Calculated properties

crystal  symmetry  system  measured  theory  remark  result
WO3  Fd-3m  -  WO3 (P21/c): electronic permittivity 5 (300 K)  r2SCAN+U  -  high-frequency relative permittivity 5.08; lowest optical phonon frequency -161 cm^-1; maximum zone-center phonon frequency with LO-TO splitting 989 cm^-1; refractive index for light polarised along the slowest principal axis 2.25; largest principal Born effective charge of W 15.26 e
lanthanum magnesium nitride LaMg2N2  P-3m1  -  -  r2SCAN meta-GGA  -  V/N 14 Å³/atom
ordered Hf0.875Ti0.125O2  P-1  -  -  HSE06 hybrid DFT  -  formation energy -3.6 eV per atom
scandium molybdenum carbide ScMoC2  R-3m  (10-17) surface plane  -  r2SCAN meta-GGA  perhaps lowered by a distortion  specific surface energy 1.9 J m-2
Cs4Hf3O7(O2)  P-1  -  -  r2SCAN meta-GGA  -  net magnetization 0.0 μB/atom
Zr2Si3  Pmmn  spin-orbit: if heavy  -  r2SCAN meta-GGA  -  electrical resistivity due to phonon scattering at 300 K along the least resistive direction 16.55 micro-ohm cm; resistivity anisotropy ρ_max/ρ_min 2.58; phonon contribution to the resistivity at 77 K from Ziman's formula with the r2SCAN functional and any spin-orbit coupling (SOC) correction 1.94 micro-ohm cm; phonon-limited TCR at 300 K (r2SCAN, including any SOC correction) 0.404 % per K; τ_Drude (300 K, r2SCAN, SOC-corrected where applicable) 15.8 fs; unscreened free-carrier plasma energy (r2SCAN meta-GGA, any SOC correction included) 3.78 eV
bismuth copper niobium telluride Bi4CuNb6Te10  I-43m  -  -  r2SCAN+rVV10  -  V/N 24 Å³/atom
K2AuAsS4  P21/m  -  -  r2SCAN+rVV10  -  bulk modulus B 21 GPa
thallium metaphosphate  P212121  (0 0 1) surface plane  -  r2SCAN meta-GGA  -  valence band maximum below the vacuum level 6.2 eV
CuHgCdInS4  I-4  -  -  HSE06 hybrid DFT  -  calculated E_g^dir 1.07 eV
intermetallic Fe2Co  P4/mmm  -  Fe2Co (phase not stated): saturation magnetisation 2.43 T (298 K, saturation induction, approximate composition)  r2SCAN meta-GGA  -  maximum on-site magnetic moment 2.96 μ_B; μ_0M 2.46 T; Fermi-level spin polarization magnitude 41 %; ferromagnetic stabilization energy relative to the lowest competing magnetic order 257 meV per magnetic atom
copper zinc beryllium telluride Cu2ZnBeTe4  I-42m  spin-orbit: if heavy  -  the Boltzmann equation for a metal (on r2SCAN's electron-phonon coupling, with PBEsol's spin-orbit correction)  -  phonon-limited electrical resistivity at 300 K (r2SCAN, including any spin-orbit correction) 32.54 micro-ohm cm; electrical resistivity due to phonon scattering at 300 K in the direction of highest conductivity (r²SCAN plus any spin-orbit coupling correction) 28.92 micro-ohm cm; ρ_max/ρ_min over directions (r2SCAN, SOC-corrected where applicable) 1.50; conduction-electron mean free path at 300 K calculated with r2SCAN plus any correction for spin-orbit interaction 7.1 nm; Drude relaxation time at 300 K 13.4 fs; line resistivity at 8 nm linewidth and 300 K (square cross-section, r2SCAN with any spin-orbit coupling correction) 49.2 micro-ohm cm